Calculated properties

| Formula | Symmetry | Method | Remark | Result |
|---|---|---|---|---|
| hexagonal La2HTe2F | P-6m2 | r2SCAN shifted to the HSE06 gap | - | refractive index at long wavelengths 2.71; electronic permittivity 7.32; refractive index at 589 nm 2.98; birefringence at long wavelengths 0.121; birefringence at 589 nm 0.125; onset of direct absorption at 1 per μm 2.45 eV |
| triclinic Ba2CaReO6 | P-1 | r2SCAN | - | Curie Weiss temperature 86 K |
| trigonal ScCu2P2 | P-3m1 | r2SCAN | - | quadrupole coupling size (Cu) 5.63 MHz; highest NQR line (Cu) 2.82 MHz; field gradient Vzz (P) 0.92 ×10²¹ V/m²; field gradient's asymmetry (P) 0.00 |
| orthorhombic MgInCrS4 | Imma | r2SCAN | - | elastic constant (C11) 128 GPa; elastic constant (C12) 39.0 GPa; elastic constant (C13) 61.3 GPa; elastic constant (C22) 131 GPa; elastic constant (C23) 68.5 GPa; elastic constant (C33) 111 GPa |
| LaFe4Zn8 | I4/mmm | r2SCAN | - | resistivity times mean free path along worst axis 24.7 ×10⁻¹⁶ Ω m² |
| tetragonal Ca2Ni3AlSi4 | P-4m2 | r2SCAN | - | colour CIELAB (L*) 72; colour CIELAB (a*) 5; colour CIELAB (b*) 7; colour CIELAB (C*) 9 |
| monoclinic Li4AlCrO6 | C2 | HSE06 | - | computed band gap 1.98 eV |
| SrAg3Ga3 | R-3m | r2SCAN | - | absorption of a small sphere in water (400 to 700 nm) 14 μm²/μm³; absorption of a small sphere in water (700 to 1350 nm) 3.5 μm²/μm³ |
| LiSm2OsO6 | P21/c | HSE06 | 4f levels left out | computed band gap 2.42 eV |
| monoclinic K2Tl2IrO6 | C2/m | r2SCAN | - | shear modulus 31.4 GPa; Young's modulus 81.3 GPa; Poisson ratio 0.29; density 7.22 g/cm³; hydrostatic bulk modulus 60.3 GPa; universal anisotropy index 1.6 |
| Sr3Au | Cmcm | r2SCAN+rVV10 | - | formation energy -0.41 eV per atom |
| C14H12ClN5 | P-1 | r2SCAN+rVV10 shifted to the HSE06 gap | - | onset of direct absorption at 1 per μm 4.24 eV; computed onset above band gap 0.05 eV; onset of direct absorption at 10 per μm 4.26 eV; direct absorption at 589 nm 0.00 per μm; efficiency of an ideal solar cell 0.5 μm thick by direct absorption 0.0 % |